BaS3 (Cmcm) by DFT-r2SCAN -> B_0 23 GPa
BaYPd2Ga2 (P-3m1) by DFT-HSE06 -> B_0 61 GPa